Calculated properties

Formula, Symmetry, System, Method, Remark, Result
a-InGaZnO4 (cooling rate 270 K/ps), -, "O atom (bonded to 2 Ga and 2 Zn at 1.87 to 2.16 Å), quenched sample no. 5, free of defects", HSE06 on r²SCAN geometries, such values missed their lab check; a learned potential made the glass, ¹⁷O quadrupole coupling constant (C_Q) -2.70 MHz
cubic Al3Lu, Pm-3m, aluminum vacancy, RPBE + dilute-defect thermodynamics with r²SCAN vibrations, the same calculation in r2SCAN missed its lab check on diffusion in compounds, "base-10 logarithm of the equilibrium number of defects per lattice site at 400 °C in the stoichiometric compound -8.2; lg c_d at thermal equilibrium, 400 °C, +0.2 at.% Al off stoichiometry, c_d per lattice site -9.9; lg c_d at thermal equilibrium, 400 °C, +0.2 at.% Lu off stoichiometry, c_d per lattice site -5.8"
YAG (YAG), Ia-3d, "titanium atom occupying an aluminum lattice site, substitutional site 16a, coordination number 6 with O ligands, mean bond length at the site 1.92 Å", DD-RSH-CAM, this method missed its lab check on levels, zero-phonon energy for hole capture at a centre of charge 0 4.97 eV; relaxation energy for hole capture in charge state 0 1.26 eV; mean phonon energy of the q → q + 1 hole-capture transition with q = 0 82 meV; Huang–Rhys factor (lower bound) for hole capture in the 0 charge state 15.3; classical barrier ΔE_b for non-radiative hole capture in the 0 charge state 2.73 eV; emission peak energy for radiative hole capture in charge state 0 3.71 eV
amorphous Si3N4 with 4.3 NH2 and 4.3 NH per nm², -, "reaction [C6H4N3]* + HfCp(NMe2)3 → NMe2* + [C6H4N3]Hf(C5H5)(NMe2)2 (HfCp(NMe2)3 = (cyclopentadienyl)tris(dimethylamido)hafnium) at a full inhibitor layer of benzotriazole (bound by benzotriazole + NH2* → C6H4N3* + NH3; 3.4 per nm²), less one molecule per cell,, 1.16 nm² cell, gas at 10 Pa", transition-state theory on r²SCAN+rVV10, not checked against measurements; its edge-sharing tetrahedra may be unusually reactive; one patch of a glass that a learned potential made; the slab has a lower form; with estimated vibrations, "base-10 logarithm of the Arrhenius A factor for reaction from the adsorbed precursor state in s⁻¹ at 250 °C 9.0; log10 of the surface reaction rate constant relative to the adsorbed state, k in s⁻¹, T = 250 °C -14.8"
aqueous cleavage of the Si-O bond of Si(OPO(OH)2)(OSiH3)2-OSiH3 (a cluster model of SiO2) by water, -, "associative pathway in pure water, 3 extra explicit H2O", PBE0-D3(BJ)/SMD//B3LYP-D4, this method missed its lab check, Gibbs free energy barrier at 25 °C (largest rise from the reactants or any preceding minimum) 69.1 kJ mol⁻¹; decadic logarithm of the Eyring–Polanyi rate per bond in s⁻¹ at 25 °C in neat water 0.7
monoclinic hafnium oxide, -, "nitrogen-hydrogen pair (N_O–H_i), charge -1, spin 1/2, on the O site with 3 Hf at a mean 2.08 Å, about C1 symmetry, nucleus: H with 1 N at 1.03 Å and 2 Hf at 2.39 to 2.48 Å, part of the defect, 2.39 Å from the atom with the most spin", DFT-HSE06, this charge is never the stable one, ¹H isotropic hyperfine coupling constant 6.54 MHz; T(¹H) (A∥ = A_iso + 2T) 1.86 MHz; site spin magnetisation (Voronoi-cell integration) 0.011 electrons; PAW-sphere s spin population of the atom 0.002 electrons
Gd-substituted polar orthorhombic Hf0.5Zr0.5O2 with Gd on 12.5% of cation sites and 3.12% of the O sites vacant to compensate it, -, "(111) thin film under 0% biaxial strain, one quasirandom Hf14Zr14Gd4O62 supercell", r²SCAN+rVV10, -, volumetric mass density 8.123 g/cm3; effective polar phonon frequency 285 cm⁻¹
OH-terminated amorphous SiO2 (4.1 OH nm⁻²), -, "reaction O-H* + RuO4 → O-RuO3(OH)* at a full inhibitor layer of methanesulfonic acid (bound by MeSO3H + OH* → CH3SO3* + H2O; 3.4 per nm²), surface cell area 1.45 nm²", r²SCAN+rVV10, one patch of a glass that a learned potential made; the slab has a lower form, Bader net atomic charge of the reacting H at the saddle point 0.66 e; Bader net atomic charge of the reacting Ru at the saddle point 2.41 e
hexagonal ruthenium (Ru), P6_3/mmc, "Mo solute atom at the (0001) surface, close-packed A step with fourfold microfacet, stepped (01-19) without reconstruction (A and B steps alternate, average terrace width 10.5 Å), substitutional Mo_Ru in the topmost layer at the terrace center, 8.1 Å of step per Mo", DFT-PBEsol, -, perpendicular distance d_⊥ above the bulk-terminated terrace -0.04 Å; shortest molybdenum-ruthenium distance 2.56 Å
ferroelectric orthorhombic (Pca2_1) HfO2 with 6.25% uncompensated oxygen vacancies (per O site), -, "stress-free Hf32O60 supercell, uniform polarization switching with interchange of the polar and nonpolar layers", r²SCAN+rVV10, -, volume per cation site at the transition state 32.86 Å^3; theoretical energy gap (at the transition state) 0.94 eV
Co 4-atom cluster supported on TiN(111) with a complete O layer occupying the next layer of N sites, -, most stable isomer lying flat on the surface, r²SCAN+rVV10, an idealized termination, "minimum intra-cluster Co-Co bond length 2.20 Å; d_min to surface O 1.87 Å; overall charge state of the cluster from Bader charge analysis 1.65 e; Hirshfeld net spin population N↑ − N↓ of the cluster 8.4 Bohr magnetons; metal–support adhesion energy of the whole cluster, with the free cluster held in its adsorbed shape (positive if bound) 4.41 eV"
amorphous oxide with a metal composition of In:Ga:Zn = 1:3:2, -, "O atom (neighbours Ga at 1.90 Å (which has 5 O), In at 2.09 Å (5 O), In at 2.22 Å (6 O)), quenched sample no. 2, free of defects, convolved with a 1 eV broadening function, energies calibrated on the observed peak of ZnO", LAK with a full core hole on r²SCAN geometries, not checked against measurements; a learned potential made the glass, "σ_peak (O K-edge absorption, 1st of 4 peaks) 1.08 Mb; σ_abs at O K-edge peak 2 of 4 0.52 Mb; O K-edge XAS peak height (absolute cross section, 3rd of 4 peaks) 0.52 Mb; peak absorption cross section σ_peak at the oxygen K edge (4th peak out of 4) 0.47 Mb"
gas-phase reaction RuCl2(CO)3 → RuCl2(CO)2 + CO, -, -, ωB97M-V//PBE0-D3(BJ) in PySCF, not checked against measurements, molar enthalpy of reaction at 298 K 123.8 kJ mol⁻¹
amorphous In-Ga-Zn oxide (In:Ga:Zn = 5:1:3), -, "In atom (neighbours O at 2.15, 2.15, 2.17, 2.21, 2.22 and 2.44 Å; nearest metal In at 3.24 Å; 2.68 Å from the defect) at interstitial H (charge +1; as a hydroxyl; nearest metals Zn at 2.3 Å, In at 2.6 Å, In at 2.7 Å, In at 2.7 Å and Zn at 3.0 Å)", DFT-r2SCAN, "such values missed their lab check, which had only other elements; a learned potential made the glass", nuclear quadrupole interaction constant C_Q(¹¹⁵In) 78 MHz; asymmetry η_Q of the quadrupole coupling tensor 0.31
clean Cu(110), -, "reaction Hf(NMe2)4 → Hf(NMe2)3* + NMe2* (Hf(NMe2)4 = tetrakis(dimethylamido)hafnium) at a full inhibitor layer of butanethiol (bound by BuSH → C4H9S* + ½ H2; 5.6 per nm²), lateral cell area 1.08 nm², under 10 Pa of gas", transition-state theory on optB88-vdW//r²SCAN+rVV10, "not checked against measurements; a surface atom is drawn up, over an unknown barrier; from a constrained structure, not a true saddle; the final products' energy is unknown; the inhibitors move aside, over an unknown barrier; with estimated vibrations", "log10 of the site-normalized net reaction rate in s⁻¹ at 150 °C, with competing channels neglected -47.0; log10 of the site-normalized net reaction rate in s⁻¹ at 250 °C, with competing channels neglected -39.1; log10 of the site-normalized net reaction rate in s⁻¹ at 350 °C, with competing channels neglected -33.6"
tetragonal yttrium dicarbide, I4/mmm, -, r²SCAN+SOC, not checked against measurements, "(ħω_p,a)² 41.0 eV²; squared Drude plasma frequency (ħω_p)² along c 63.7 eV²"
third transition state in the aqueous cleavage of the Si-N bond of Si(NH2)3-NH2 (a cluster model of silicon nitride) by acid hydrolysis with H3O⁺, -, "3 further explicit waters, etchant at 1 mol/L, associative path; at this point: Si-N breaks", ωB97M-V/SMD//B3LYP-D4, -, WBI(Si–N_leaving) 0.05; IAO net charge q(Si) of the central atom 1.82 e; net atomic charge of the leaving N from IAO population analysis -0.87 e
interstitially incorporated Rh in amorphous Ni55W45, -, "initially placed in the largest voids and relaxed, averaged over sites", RPBE on r²SCAN geometries, not checked against measurements; a learned potential made the glass; other atoms move most in some hops; some hops don't start from their lowest state, "E_sol(TS) of the lowest-barrier hop, ref. bulk Rh 1.71 eV"
180° domain wall on the (10-10) plane in wurtzite Ga0.667In0.333N, -, "IDB* boundary (zigzag), random-alloy model with 216 sites, one configuration only", LDA on r²SCAN+rVV10 geometries, not checked against measurements, domain wall energy per unit area 291 mJ/m²; average barrier to domain-wall displacement by one step with the wall constrained to stay planar 552 mJ/m²
HfSiO4, I41/amd, "vacancy of Si, charge -3, spin 1/2, about Cs symmetry, nucleus: Si with 4 O at 1.62 to 1.63 Å, 3.73 Å from the atom with the most spin", DFT-HSE06, this charge is never the stable one; the isotropic part lacks core polarization, ²⁹Si isotropic hyperfine coupling constant -25.9 MHz; axial component b of the ²⁹Si hyperfine tensor (A∥ = a + 2b) -2.82 MHz
"Mo(110), with half a layer of O in threefold hollows (2×1)", -, "C atom (in C5HF6O2; bonded to 3 F and C; one of 2 alike) of reacted hexafluoroacetylacetone (enol) (split into C5HF6O2 (on Mo) and H (on O)), coverage 0.89 per nm²", PBEsol ΔSCF on r²SCAN+rVV10 geometries, "its lab check passed, but had no case like this; other products may be lower", carbon 1s electron binding energy below the Fermi level after calibration against a single experimental peak 291.03 eV
cubic gallium arsenide (GaAs), F-43m, "one-dimensional strain normal to (110), laterally clamped", DFT-r2SCAN, -, "in-plane normal stress σ_[001] at σ_max (+ for tension) 5.43 GPa; normal stress along the in-plane direction transverse to [001] at the highest stress (tensile positive, compressive negative) 2.06 GPa; shortest interatomic distance d(Ga–As) at the highest stress for pairs that were neighbours before straining 2.48 Å; max. Ga-As interatomic distance at max. stress (zero-strain neighbor list) 2.84 Å"
transition state for diffusion of N into the Si-terminated C54-TiSi2(111) surface, -, "axes a < b < c, 1.5 N atoms/nm², between its most stable site on the surface and that up to 2.15 Å deep", rev-vdW-DF2, the clean surface is partly reconstructed, maximum relaxation distance of any host atom 0.56 Å; elastic energy of the host crystal 0.80 eV
hydroxylated monoclinic ZrO2(-111) surface (4.5 bridging OH/nm²), -, "N atom (in C9H24N3Zr; bonded to 2 C and Zr, and to Zr of the surface; one of 2 alike) of the adsorbed product of the step O-H* + Zr(NEtMe)4 → O-Zr(NEtMe)3* + HNEtMe, surface coverage 0.75 nm⁻²", HSE06 ΔSCF on r²SCAN+rVV10 geometries, "its lab check passed, but had no case like this; the product may have lower forms", "N 1s binding energy (referenced to the vacuum level of the adsorbate-free surface, calibrated to one measured line) 402.55 eV"
gas-phase dissociation CuCl(SMe2)⁻ (rearranged) → Cu(SMe2)⁻ (as loosely held pieces) + Cl, -, -, ωB97M-V//ωB97X-D3(BJ), not checked against measurements; the double hybrid and the other functionals disagree; a ground state's spin is unsure, dissociation energy at 0 K 5.22 eV
SiCl3OC(CH3)(CHC(CH3)(O)) adsorbed on Si-terminated IrSi(011) (axes b < a < c), -, -, rev-vdW-DF2, "a lower, chelated state may have been missed", "ΔE_ZPE,ads 0 eV; net Bader charge of the adsorbate -1.37 e; work function change upon adsorption at one adsorbate per 1.57 nm² -0.06 eV; harmonic ν_max of the adsorbate 3082 cm⁻¹"
"Si(100)-(2×1), with one OH and one H on each dimer, and every OH on the same side of the row", -, "band of the N-C stretch of CH3 bonded to N (mixed with the C-C stretch of CH3 bonded to C; the lower in wavenumber of 2 such; 3 modes per cell) at the reacting site after the step O-H* + Hf(NEtMe)4 → O-Hf(NEtMe)3* + HNEtMe, 1.2 nm² cell", r²SCAN+rVV10, the product may have lower forms, intensity-weighted band centre (harmonic) 1007 cm⁻¹
amorphous Ta2O5 with 4.7 OH per nm², -, "inhibitor layer of pyridine (bound by pyridine → pyridine*), 1.27 nm² cell, 0.8 molecules per nm²", r²SCAN+rVV10, one patch of a glass that a learned potential made; the slab has a lower form, "mean surface-adsorbate N-Ta bond length 2.37 Å; mean Bader charge of the largest adsorbed fragment of a molecule 0.11 e; difference in cell dipole moment, inhibited minus uninhibited surface (positive if its positive end points outward) 0.11 e Å"
reactant complex of the gas-phase abstraction Al(CH3CH(CH3)O)(CH3)2 + OH → Al(CH3CH(CH2)O)(CH3)2 + H2O, -, spin doublet, r²SCAN-D4//ωB97X-D3(BJ), not checked against measurements, "H_rel (298 K, separated reactants as zero) -232.0 kJ mol⁻¹"
(0001)-oriented α-Al2O3 with a hydroxylated surface (15.3 bridging OH sites/nm²), -, "band of the Al-O stretch of OH bonded to two Al (mixed with the bend of OH bonded to two Al; motion of the slab's own bonds; the higher in wavenumber of 2 such; one mode per cell) at the reacting site after the step O-H* + MoOCl4 → O-MoOCl3* + HCl, 1.4 nm² surface cell", r²SCAN+rVV10, the product may have lower forms, mean bond length ⟨r⟩ of the stretching bonds 1.779 Å; Cartesian IFC between the bonded atoms in the bond direction 13.7 eV/Å²
HfRe2, P63/mmc, r2SCAN structure, DFT-PBEsol, -, "ballistic-limit conductance per cross-sectional area, current crossing the (0001) plane 0.634 ×10¹⁵ S/m²; ballistic-limit conductance per cross-sectional area, current crossing the (10-10) plane 0.581 ×10¹⁵ S/m²; ballistic-limit conductance per cross-sectional area, current crossing the (11-20) plane 0.589 ×10¹⁵ S/m²; ballistic-limit conductance per cross-sectional area, current crossing the (10-11) plane 0.621 ×10¹⁵ S/m²"
orthorhombic silicon carbodiimide nitride (Si2CN4), Aea2, "hydrogen atom occupying a nitrogen lattice site, Wyckoff position 8b, coordinated by 1 C at an average distance of 1.21 Å, chemical potentials referenced to the elemental phases (Δμ_i = 0)", rev-vdW-DF2 with HSE06 band edges, not checked against measurements, E_form (E_F at midgap) 2.25 eV; lowest-formation-energy charge state at midgap 0.00 e